Pd_i (intralayer) in free-standing monolayer 2H-MoS2 by rev-vdW-DF2 (remark: the same atoms are lower as another defect; not checked against measurements) -> zero-charge defect formation energy, bulk fcc palladium reservoir 6.83 eV
substitutional Na on the W site in freestanding 2H-WSe2 monolayer by rev-vdW-DF2 (remark: a lower bound, as the guest's own compounds aren't counted; not checked against measurements) -> ΔEf, neutral charge state, W-rich, Na supplied by bcc Na 3.87 eV, ΔEf, neutral charge state, Se-rich, Na supplied by bcc Na 2.39 eV
N on S's site beside N on S's site across the layer in free-standing monolayer 2H-WS2 by rev-vdW-DF2 (remark: a lower bound, as the guest's own compounds aren't counted; not checked against measurements) -> E_f (q = 0, W-rich, μ_N from N2 gas) 0.86 eV, E_f (q = 0, S-rich, μ_N from N2 gas) 3.35 eV